Within MACE-MPA-0 (machine-learned potential), HgMgS₃Zn (P3m1, no. 156) is found to have an E_form of -0.76 eV per atom.
GaAl2As2Bi (P3m1) was studied in r2SCAN+D4, where its E_form equals -0.28 eV per atom.
Within GGA-PBEsol, PZT 50/50 (Pmm2, no. 25) is found to have an E_form of -2.48 eV per atom.
Within SCAN, HgSSnTe (Pmm2, no. 25) (remark: doubtful: it includes the strain energy of another functional's geometry) is found to have an E_form of -0.15 eV per atom.
BaHf₂O₆Sr (Cmmm, no. 65) was studied in GGA-PBE (remark: doubtful: it includes the strain energy of another functional's geometry), where its E_form equals -3.28 eV per atom.
Within PET-OMat-S (machine-learned potential), AlC₂GeTi₄ (P6̄m2, no. 187) is found to have an E_form of -0.79 eV per atom.
Within rev-vdW-DF2, tin carbide (P6₃/mmc, no. 194) is found to have an E_form of 1.28 eV per atom.
When In2S3 (I41/amd) is measured, the formation enthalpy is -82.8 kcal/mol (Knudsen mass spectrometry). Within PET-MAD-S 1.6 (machine-learned potential), tetragonal indium sulfide is found to have an E_form of -0.79 eV per atom.
C₆Co₉Gd₂ (P6/mmm, no. 191) was studied in PBE+U, where its E_form equals 0.02 eV per atom.
Within GGA-PBEsol, Au₃RbS₂ (C2/m, no. 12) (remark: doubtful: it includes the strain energy of another functional's geometry) is found to have an E_form of -0.25 eV per atom.
CuLiO₄P (R3̄, no. 148) was studied in GGA-PBEsol (remark: not the ground state; doubtful: it includes the strain energy of another functional's geometry), where its E_form equals -1.72 eV per atom.
Within GGA-PBEsol, Pb4SnS3Se2 (I4mm) is found to have an E_form of -0.52 eV per atom.
Ge3Si (P3m1) was studied in GGA-PBE, where its E_form equals 0.02 eV per atom.
Experimentally, TiAl3 (I4/mmm) has a formation enthalpy of -34 kcal/mol, or -0.369 eV/atom. D022 TiAl3 (I4/mmm) was studied in GGA-PBE (remark: doubtful: it includes the strain energy of another functional's geometry), where its E_form equals -0.40 eV per atom.
Within GGA-PBEsol, Ba₄HfO₁₂SnZr₂ (P4/mmm, no. 123) is found to have an E_form of -3.16 eV per atom.
BIn₃N₄ (P3m1, no. 156) was studied in SevenNet-l3i5 (machine-learned potential), where its E_form equals 0.22 eV per atom.
Pb2TiNbSe6 (P-3m1) was studied in GGA-PBEsol, where its E_form equals -0.61 eV per atom.
Within PBE+D3(BJ), ordered Zr₀.₇₅Ti₀.₂₅Se₂ (Pmm2, no. 25) is found to have an E_form of -1.13 eV per atom.
Within PET-OMat-S+D3(BJ) (machine-learned potential), Ge₄PbSi₃ (Amm2, no. 38) is found to have an E_form of 0.17 eV per atom.
In the lab, HfC (Fm-3m) shows a formation enthalpy of -1.193 eV/atom (B1, 298 K). Within LDA, rock-salt HfC (Fm-3m) is found to have an E_form of -1.04 eV per atom.
IrRh2Co3 (Cm) was studied in LDA (remark: doubtful: it includes the strain energy of another functional's geometry), where its E_form equals 0.06 eV per atom.
Within r²SCAN, GeSiV (I4mm, no. 107) is found to have an E_form of -0.20 eV per atom.
Within SevenNet-0 (machine-learned potential), MnVAs2Br2 (Pm) (remark: doubtful: it relaxed to a cell whose proportions differ from the given one's by over 8%) is found to have an E_form of -0.29 eV per atom.
Within PET-OMat-S (machine-learned potential), CdIn2S4 (Fd-3m) is found to have an E_form of -0.61 eV per atom.